First-principles data

chlorine atom in place of scandium at the Σ5 [001](310) symmetric tilt grain boundary in L12 Al3Sc, area per solute atom of 1.06 nm² by RPBE (remark: not checked against measurements) => Δ(2γ_int) per solute atom in the Rice-Wang model, solute at its most stable site on either fracture surface (negative = embrittling) -2.98 eV
Mn segregated at the Σ9 (114)[1-10] symmetric tilt grain boundary in fcc Cu, area per solute atom of 1.08 nm² by RPBE (remark: only its sign in r2SCAN was checked against measurements) => solute-induced change in the work of separation per solute atom in the Rice-Wang model, solute staying where cleavage leaves it (negative = embrittling) 0.16 eV
interstitial B at the coincidence interface of Al-terminated θ-CuAl2(001) with TiN(001), A = 0.72 nm² per solute, coincidence lattice of 1:4 surface meshes, azimuthal rotation 0°, TiN strained by 0.3% and 0.3% by DFT-r2SCAN (remark: this method missed its lab check; an idealized interface, with no sites tried inside the TiN) => ΔW_sep per solute atom (Rice-Wang), solute on the TiN fracture surface, negative for embrittlement 0.85 eV, change in work of separation per unit area, solute on the TiN fracture surface 0.19 J/m²
S in place of Al at the RuAl(110) / TiN(111) (N-terminated) coincidence interface, A = 1.64 nm² per solute, coincidence lattice of 13:21 surface meshes, azimuthal rotation 11.3°, TiN strained by 1.7% and -1.2% by RPBE (remark: the same calculation in r2SCAN missed its lab check; an idealized interface, with no sites tried inside the TiN) => ΔW_sep per solute atom (Rice-Wang), solute on the RuAl fracture surface, negative for embrittlement -0.99 eV
Ta at the Σ13 (510)[001] STGB in bcc Mo, area per solute atom of 0.76 nm² by DFT-PBEsol (remark: only its sign in r2SCAN was checked against measurements) => Δ(2γ_int) per solute atom in the Rice-Wang model, solute at its most stable site on either fracture surface (negative = embrittling) 0.45 eV
manganese at the coincidence-lattice interface of copper (111) with the nitrogen-terminated (0001) face of WC-type TaN, A = 0.66 nm² per solute, coincidence lattice of 4:3 surface meshes, azimuthal rotation 30°, TaN strained by -0.6% and -0.6% by DFT-PBEsol (remark: the same calculation in r2SCAN missed its lab check; an idealized interface, with no sites tried inside the TaN; the fracture surfaces are metastable) => ΔW_sep per solute atom (Rice-Wang), solute on the TaN fracture surface, negative for embrittlement -0.60 eV
CoSi2 (fluorite, C1), Σ11 (113)[1-10] symmetric tilt GB, Ag on Co site, area per solute atom of 0.94 nm² by DFT-r2SCAN (remark: not checked against measurements; the host has moments that may be an artifact; the fracture surfaces are metastable) => Δ(2γ_int) per solute atom in the Rice-Wang model, solute at its most stable site on either fracture surface (negative = embrittling) -1.71 eV, change in work of separation per unit area (solute at its most stable site on either fracture surface) -0.29 J/m², surface segregation energy from a substitutional site in bulk CoSi2, solute at its most stable site on either fracture surface (negative if bound) -2.51 eV
S replacing Si at the (111) twin boundary in NiSi with the MnP structure, area per solute atom of 1.14 nm² by RPBE (remark: not checked against measurements; the cut leaves faces that lie above the crystal's plain ones) => solute-induced change in the work of separation per solute atom in the Rice-Wang model, solute staying where cleavage leaves it (negative = embrittling) -1.46 eV
Mn_Al at the (112)[1-10] symmetric tilt grain boundary in θ-CuAl2, area per solute atom of 0.83 nm² by RPBE (remark: not checked against measurements; the fracture surfaces are metastable) => solute-induced change in the work of separation per solute atom in the Rice-Wang model, solute staying where cleavage leaves it (negative = embrittling) 0.69 eV
H_i at the (211) twin in C11b MoSi2, area per solute atom of 0.85 nm² by DFT-r2SCAN (remark: not checked against measurements) => Δ(2γ_int) per solute atom in the Rice-Wang model, solute at its most stable site on either fracture surface (negative = embrittling) -1.09 eV, change in work of separation per unit area (solute at its most stable site on either fracture surface) -0.20 J/m², E(solute at its most stable site on either fracture surface) − E(solute on an interstitial site in bulk MoSi2) -1.80 eV
hydrogen at the coincidence-lattice interface between the (111) face of Cu and the (0001) face of Ti, A = 0.66 nm² per solute, coincidence lattice of 4:3 surface meshes, azimuthal rotation 30°, Ti strained by -0.6% and -0.6% by RPBE (remark: the same calculation in r2SCAN missed its lab check; an idealized interface, with no sites tried inside the Ti; the conductor would break within itself first) => Δ(2γ_int) per solute atom in the Rice-Wang model, solute on the Cu fracture surface (negative = embrittling) 0.23 eV
Ag at the Σ5 (210)[001] symmetric tilt grain boundary in fcc Ir, one solute atom per 0.83 nm² by RPBE (remark: only its sign in r2SCAN was checked against measurements; the fracture surfaces are metastable) => Δ(2γ_int) per solute atom in the Rice-Wang model, solute at its most stable site on either fracture surface (negative = embrittling) -1.37 eV
Ni segregant at the Ti-terminated Ir(111)/TiN(111) coincidence interface, A = 1.02 nm² per solute, coincidence lattice of 16:13 surface meshes, azimuthal rotation 13.9°, TiN strained by 0.8% and 0.8% by DFT-PBEsol (remark: the same calculation in r2SCAN missed its lab check; an idealized interface, with no sites tried inside the TiN; the conductor would break within itself first) => Δ(2γ_int) per solute atom in the Rice-Wang model, solute on the Ir fracture surface (negative = embrittling) 0.04 eV
O at the Σ7 symmetric tilt grain boundary with [0001] tilt axis and (21-30) boundary plane in hcp Ru, area per solute atom of 0.61 nm² by DFT-r2SCAN (remark: only its sign was checked against measurements; the host has moments that may be an artifact) => Δ(2γ_int) per solute atom in the Rice-Wang model, solute at its most stable site on either fracture surface (negative = embrittling) -2.00 eV, change in work of separation per unit area (solute at its most stable site on either fracture surface) -0.53 J/m²
Cl substituting for Ni at the metastable form of the coincidence interface of Si-terminated NiSi2(111) with N-terminated TiN(111), A = 0.88 nm² per solute, coincidence lattice of 7:12 surface meshes, azimuthal rotation 10.9°, TiN strained by -2.8% and -2.8% by DFT-r2SCAN (remark: this method missed its lab check; an idealized interface, with no sites tried inside the TiN; the clean interface may be only metastable; the fracture surfaces are metastable; a lower, rearranged form isn't counted; the conductor would break within itself first) => ΔW_sep per solute atom (Rice-Wang), solute on the NiSi2 fracture surface, negative for embrittlement -1.17 eV, change in work of separation per unit area, solute on the NiSi2 fracture surface -0.21 J/m²
C substituting for Si at the coherent interface of C54 TiSi2(001) with O-terminated α-quartz SiO2(0001), one solute atom per 0.59 nm², matched at 1:1 surface cells, rotated by 0.1°, SiO2 strained by -2.9% and -3.4%, with a the shortest axis and c the longest by DFT-PBEsol (remark: the same calculation in r2SCAN missed its lab check; an idealized interface, with no sites tried inside the SiO2; the conductor would break within itself first; the fracture surfaces are metastable; the bare oxygen-rich face may have a lower form) => ΔW_sep per solute atom (Rice-Wang), solute on the TiSi2 fracture surface, negative for embrittlement -0.43 eV